According to DFT-r2SCAN, tetragonal Al₂AgTi [P4/mmm] has a lowest optical phonon frequency at Γ (imaginary shown as negative) of 149.5 cm⁻¹.
At the DFT-PBE level, arsenopyrite iron arsenic sulfide (-3% (100) biaxial strain) (remark: doubtful) shows a lowest optical phonon frequency at Γ (imaginary shown as negative) of 141.8 cm⁻¹, a mean high-frequency relative permittivity of 23.75 and a n∞ (orientational average) of 4.873.
According to PET-OMat-S (machine-learned potential), orthorhombic SnGe₃Se₄ [Cmmm] has a lowest optical phonon frequency at Γ (imaginary shown as negative) of -110.0 cm⁻¹.
According to DFT-PBE, C11b niobium disilicide has a lowest optical phonon frequency at Γ (imaginary shown as negative) of 254.8 cm⁻¹.
According to PET-OMat-S (machine-learned potential), tetragonal BaNi₂GePb [I4mm] has a lowest optical phonon frequency at Γ (imaginary shown as negative) of -54.84 cm⁻¹.
At the DFT-PBE level, a two-dimensional structure of cobalt chloride (in-plane uniaxial ε = +2%, ⊥ shortest lattice translation) shows a lowest optical phonon frequency at Γ (imaginary shown as negative) of 146.4 cm⁻¹.
At the DFT-PBE level, rhombohedral Li₂ClBr [R3̄m] ([11̄00], [0001] shear strain component = +0.75%) shows a lowest optical phonon frequency at Γ (imaginary shown as negative) of 80.15 cm⁻¹, a mean high-frequency relative permittivity of 3.198 and a n∞ (orientational average) of 1.788.
According to PET-OMat-S (machine-learned potential), tetragonal Zn₃SnTe₄ [P4/mmm] has a lowest optical phonon frequency at Γ (imaginary shown as negative) of -62.95 cm⁻¹.